Simulation summary

amorphous SiO$_2$ with 4.1 OH/nm², (cyclopentadienyl)tris(dimethylamido)hafnium adsorbed, lateral cell area: 1.45 nm² / r2SCAN+rVV10 (remark: one patch of a glass that a learned potential made; the slab has a lower form) / Δμ per cell on adsorption (positive for positive end outward) 0.38 e Å / shift in the adsorption energy due to zero-point vibrations 0.06 eV / ΔS$_{ads}$ (harmonic, 250 °C, 1 bar) -245 J/(mol K)
bare W(110), hexafluoroacetylacetone (enol) adsorbed, 1.13 nm² cell / r2SCAN+rVV10 / Δμ per cell on adsorption (positive for positive end outward) 0.01 e Å / Δφ on adsorption -0.02 eV / shift in the adsorption energy due to zero-point vibrations -0.05 eV / ΔS$_{ads}$ (harmonic, 250 °C, 1 bar) -232 J/(mol K)
amorphous Al$_2$O$_3$ with 7.2 OH/nm², 1,2,4-triazole adsorbed, lateral cell area: 1.11 nm² / r2SCAN+rVV10 (remark: includes a surface proton's move; one patch of a glass that a learned potential made; the slab has a lower form) / Δμ per cell on adsorption (positive for positive end outward) 0.15 e Å / shift in the adsorption energy due to zero-point vibrations 0.07 eV / ΔS$_{ads}$ (harmonic, 250 °C, 1 bar) -185 J/(mol K)
disordered RuO$_2$ layer on Ru(0001), with 3.8 OH per nm² (a model of ruthenium's native oxide), WF6 adsorbed, lateral cell area: 1.57 nm² / r2SCAN+rVV10 (remark: includes a rearrangement of the surface; one patch of a glass that a learned potential made) / Δμ per cell on adsorption (positive for positive end outward) -0.40 e Å / Δφ on adsorption 0.46 eV / shift in the adsorption energy due to zero-point vibrations 0.05 eV / ΔS$_{ads}$ (harmonic, 250 °C, 1 bar) -183 J/(mol K)
bare Cu(111), bis(ethylcyclopentadienyl)ruthenium adsorbed, 0.88 nm² cell / r2SCAN+rVV10 / Δμ per cell on adsorption (positive for positive end outward) 0.37 e Å / Δφ on adsorption -0.76 eV / shift in the adsorption energy due to zero-point vibrations -0.07 eV / ΔS$_{ads}$ (harmonic, 250 °C, 1 bar) -170 J/(mol K)
bare Mo(110), H2 adsorbed on a full inhibitor layer of aniline (bound by aniline → C6H6N* + ½ H2; 2.6 per nm²), 1.54 nm² cell / r2SCAN+rVV10 / Δμ per cell on adsorption (positive for positive end outward) -0.01 e Å / Δφ on adsorption 0.00 eV / shift in the adsorption energy due to zero-point vibrations 0.04 eV / ΔS$_{ads}$ (harmonic, 250 °C, 1 bar) -63 J/(mol K)
non-crystalline Si$_3$N$_4$ with 4.3 surface NH$_2$ and 4.3 surface NH per square nanometer, PH3 adsorbed, lateral cell area: 1.16 nm² / r2SCAN+rVV10 (remark: one patch of a glass that a learned potential made; the slab has a lower form) / Δμ per cell on adsorption (positive for positive end outward) -0.08 e Å / shift in the adsorption energy due to zero-point vibrations 0.05 eV / ΔS$_{ads}$ (harmonic, 250 °C, 1 bar) -125 J/(mol K)
Cl/Si(100)-(2×1) at one Cl per dimer atom, Ge2H6 adsorbed, lateral cell area: 1.18 nm² / r2SCAN+rVV10 / Δμ per cell on adsorption (positive for positive end outward) -0.03 e Å / shift in the adsorption energy due to zero-point vibrations 0.02 eV / ΔS$_{ads}$ (harmonic, 250 °C, 1 bar) -139 J/(mol K)
bare Pt(111), MoO2Br2 adsorbed, 1.07 nm² cell / r2SCAN+rVV10 (remark: its electronic state is in doubt; the adsorbed molecule has a nearly broken bond) / Δμ per cell on adsorption (positive for positive end outward) -0.01 e Å / Δφ on adsorption 0.03 eV / shift in the adsorption energy due to zero-point vibrations 0.00 eV / ΔS$_{ads}$ (harmonic, 250 °C, 1 bar) -186 J/(mol K)
amorphous HfO$_2$ with 6.7 OH/nm², H2O adsorbed on a full inhibitor layer of hexafluoroacetylacetone (enol) (bound by Hhfac + OH* → C5HO2F6* + H2O; 2.5 per nm²), lateral cell area: 1.19 nm² / r2SCAN+rVV10 (remark: one patch of a glass that a learned potential made) / Δμ per cell on adsorption (positive for positive end outward) 0.14 e Å / shift in the adsorption energy due to zero-point vibrations 0.12 eV
amorphous Ta2O5 with 4.7 OH per nm², bis(cyclopentadienyl)dimethylhafnium adsorbed, 1.27 nm² cell / r2SCAN+rVV10 (remark: one patch of a glass that a learned potential made; the slab has a lower form) / Δμ per cell on adsorption (positive for positive end outward) 0.13 e Å / shift in the adsorption energy due to zero-point vibrations 0.08 eV / ΔS$_{ads}$ (harmonic, 250 °C, 1 bar) -207 J/(mol K)
bare TiN(100), MoOCl4 adsorbed, 1.16 nm² cell / r2SCAN+rVV10 (remark: the adsorbed molecule has a nearly broken bond) / Δμ per cell on adsorption (positive for positive end outward) -1.61 e Å / Δφ on adsorption 2.46 eV / shift in the adsorption energy due to zero-point vibrations 0.03 eV / ΔS$_{ads}$ (harmonic, 250 °C, 1 bar) -203 J/(mol K)
native oxide of Co metal (wurtzite CoO(0001) model, 5.7 bridging OH groups per nm²), Mo(CO)6 adsorbed, lateral cell area: 1.40 nm² / r2SCAN+rVV10 / Δμ per cell on adsorption (positive for positive end outward) 0.04 e Å / shift in the adsorption energy due to zero-point vibrations 0.01 eV / ΔS$_{ads}$ (harmonic, 250 °C, 1 bar) -168 J/(mol K)
bare Ru(0001), MoCl5 adsorbed, 1.01 nm² cell / r2SCAN+rVV10 / Δμ per cell on adsorption (positive for positive end outward) -0.33 e Å / Δφ on adsorption 0.55 eV / shift in the adsorption energy due to zero-point vibrations 0.02 eV / ΔS$_{ads}$ (harmonic, 250 °C, 1 bar) -201 J/(mol K)
4H-SiC(0001) slab with every top-layer silicon atom terminated by one OH group, butanethiol adsorbed, lateral cell area: 0.98 nm² / r2SCAN+rVV10 (remark: on the hexagonally stacked one of this polytype's two terraces) / Δμ per cell on adsorption (positive for positive end outward) -0.06 e Å / shift in the adsorption energy due to zero-point vibrations 0.04 eV / ΔS$_{ads}$ (harmonic, 250 °C, 1 bar) -171 J/(mol K)
Cu$_2$O(100) surface bearing 5.6 bridging OH groups per nm², representing the native oxide of copper, (dimethylamino)trimethylsilane adsorbed, lateral cell area: 1.43 nm² / r2SCAN+rVV10 / Δμ per cell on adsorption (positive for positive end outward) 0.29 e Å / shift in the adsorption energy due to zero-point vibrations 0.02 eV / ΔS$_{ads}$ (harmonic, 250 °C, 1 bar) -185 J/(mol K)